DFT results

We ran HSE06 on Y_Ba in cubic CoBaNaH₆ (#216) (1/4 substitution) and found that its calculated ε(lowest unoccupied) − ε(highest occupied) is 0.000 eV.
We ran PBEsol on Hg14BiSe9Te6 (Cm) and found that its calculated ε(lowest unoccupied) − ε(highest occupied) is 0.000 eV.
We ran PBEsol on trigonal CuYMgP₂ (#156) and found that its calculated ε(lowest unoccupied) − ε(highest occupied) is 0.184 eV.
We ran PBEsol on a neutral S interstitial in CsVS2O8 (P-3) (36-atom cell) and found that its calculated ε(lowest unoccupied) − ε(highest occupied) is 0.054 eV.
We ran rVV10 on In8Te2Se3S3 (Pm) and found that its calculated ε(lowest unoccupied) − ε(highest occupied) is 0.064 eV.
When Bi_Hf in triclinic HfSnSe₃ (#2) (1/6 substitution) is calculated with optB88-vdW, the calculated ε(lowest unoccupied) − ε(highest occupied) is 0.000 eV.
We ran CAM-B3LYP on Sc_Mg in rocksaline MoMgN₂ (1/8 substitution) and found that its calculated ε(lowest unoccupied) − ε(highest occupied) is 0.000 eV.
When V_H⁰ in monoclinic H₄CoO₂Br₂ (#12) (cell size N_atoms = 27) is calculated with HSE12s, the calculated ε(lowest unoccupied) − ε(highest occupied) is 2.610 eV and the net spin magnetic moment per cell is 10 μ_B.
When V_Sn⁰ in orthorhombic Si₄Ge₃Sn (#35) (cell size N_atoms = 32) is calculated with HSE06, the calculated ε(lowest unoccupied) − ε(highest occupied) is 0.000 eV.
When a neutral Cu interstitial in SrCuNiF6 (C2) (27-atom cell) is calculated with LC-ωPBE, the calculated ε(lowest unoccupied) − ε(highest occupied) is 5.480 eV, the net spin magnetic moment per cell is 8 μ_B and the maximum atom-resolved spin moment is 1.779 μ_B.
When Va_H⁰ (site 2 of 2) in monoclinic RbH₄VO₂F₄ (#15) (cell size N_atoms = 24) is calculated with HSE06, the calculated ε(lowest unoccupied) − ε(highest occupied) is 2.309 eV, the net spin magnetic moment per cell is 3 μ_B and the maximum atom-resolved spin moment is 1.600 μ_B.
When Ti_Nb⁰ in tetragonal Nb₂Ti₂SrO₆ (#123) (cell size N_atoms = 44) is calculated with PBEsol, the calculated ε(lowest unoccupied) − ε(highest occupied) is 0.000 eV.
When a two-dimensional crystal of Bi₂NiF₈ is calculated with PBEsol, the calculated ε(lowest unoccupied) − ε(highest occupied) is 0.881 eV.
When O_F (1-fold site) in monoclinic CsSbF₄ (#5) (1/16 substitution) is calculated with DD-PBE0, the calculated ε(lowest unoccupied) − ε(highest occupied) is 4.680 eV, the net spin magnetic moment per cell is 1 μ_B and the maximum atom-resolved spin moment is 0.193 μ_B.
When Ga_Sn in trigonal SnPbMgSe₃ (#156) (1/4 substitution) is calculated with HISS (remark: doubtful: the moment doesn't fit the electron count, so bands are partly filled on this k-mesh), the calculated ε(lowest unoccupied) − ε(highest occupied) is 0.000 eV, the net spin magnetic moment per cell is 0.750 μ_B and the maximum atom-resolved spin moment is 0.215 μ_B.
We ran HSE06 on monoclinic Ag₃SiF₇ (#8) and found that its calculated ε(lowest unoccupied) − ε(highest occupied) is 2.861 eV.
We ran B3PW91 on a neutral Se vacancy (3-fold site) in CaCr2Se4 (P2/m) (28-atom cell) and found that its calculated ε(lowest unoccupied) − ε(highest occupied) is 1.033 eV, its net spin magnetic moment per cell is 26 μ_B and its maximum atom-resolved spin moment is 3.622 μ_B.
We ran GAM on Te_Cd⁰ (site 2 of 4) in rhombohedral Zn₃Cd₄S₅Te₂ (#160) (cell size N_atoms = 42) and found that its calculated ε(lowest unoccupied) − ε(highest occupied) is 0.089 eV.
When a neutral Ti-on-Pt antisite in TiTcPtAl (F-43m) (32-atom cell) is calculated with r²SCAN, the calculated ε(lowest unoccupied) − ε(highest occupied) is 0.114 eV.
When Sc_Hf in tetragonal HfGeO₄ (#125) (1/8 substitution) is calculated with DSH, the calculated ε(lowest unoccupied) − ε(highest occupied) is 0.000 eV, the net spin magnetic moment per cell is 1 μ_B and the maximum atom-resolved spin moment is 0.062 μ_B.
When Bi_Sb (site 3 of 3) in trigonal Al₄In₂As₃Sb₃ (#156) (1/12 substitution) is calculated with r²SCAN, the calculated ε(lowest unoccupied) − ε(highest occupied) is 0.047 eV.
When a neutral Sb interstitial in Sn3Sb4 (P-43m) (28-atom cell) is calculated with HSE06, the calculated ε(lowest unoccupied) − ε(highest occupied) is 0.000 eV.
We ran HSE06 on S_As (site 1 of 2) in orthorhombic In₄P₂AsSb (#38) (dopant: S, 25%) and found that its calculated ε(lowest unoccupied) − ε(highest occupied) is 0.000 eV.
When Cd_Pd in orthorhombic PdZrSi (#62) (1/8 substitution) is calculated with HSE06, the calculated ε(lowest unoccupied) − ε(highest occupied) is 0.000 eV.
When Fe substituting for Ga (next to 1 Ga and 3 Se) in InGa3Te2Se2 (R3m) (1 in 12) is calculated with r²SCAN+D3(BJ), the calculated ε(lowest unoccupied) − ε(highest occupied) is 0.000 eV.
We ran PBEsol+D3(BJ) on NaBaAgSnSe4 (I-4) and found that its calculated ε(lowest unoccupied) − ε(highest occupied) is 0.747 eV.
We ran HSE12s+SOC on Al substituting for Ga (next to 3 P and 1 Sb) in In2Ga4P3Sb3 (P3m1) (25% Al) and found that its calculated ε(lowest unoccupied) − ε(highest occupied) is 0.000 eV.
We ran mBEEF on V_Hg⁰ (site 2 of 6) in monoclinic Hg₆SSe₅ (#8) (cell size N_atoms = 24) and found that its calculated ε(lowest unoccupied) − ε(highest occupied) is 0.000 eV.
We ran HISS on a neutral O vacancy (2-fold site) in TlAlMo2O8 (P-3m1) (36-atom cell) and found that its calculated ε(lowest unoccupied) − ε(highest occupied) is 2.781 eV.
When Fe_Pd in monoclinic PdSiS₃ (#12) (1/6 substitution) is calculated with rVV10, the calculated ε(lowest unoccupied) − ε(highest occupied) is 0.257 eV.
When Bᵢ⁰ in cubic Pd₃LaS₄ (#223) (cell size N_atoms = 32) is calculated with optB88-vdW, the calculated ε(lowest unoccupied) − ε(highest occupied) is 0.000 eV.
When Si_Ga in monoclinic Al₃GaN₃P (#8) (1/4 substitution) is calculated with r²SCAN, the calculated ε(lowest unoccupied) − ε(highest occupied) is 0.000 eV.